Task: estimate the PBEsol on HSE06 geometries result for Zn on In's site next to Zn on In's site in bixbyite In2O3 in Ia-3 (charge -1, spin 1/2, on the In site with 6 O at a mean 2.18 Å and the In site with 6 O at a mean 2.19 Å, about C1 symmetry, nucleus: In with 6 O at 2.14 to 2.25 Å, 2.25 Å from the atom with the most spin) (remark: this charge is never the stable one).
Answer: quadrupole coupling eQVzz/h of ¹¹⁵In -69.4 MHz and net spin on the atom (in its Voronoi cell) -0.006 electrons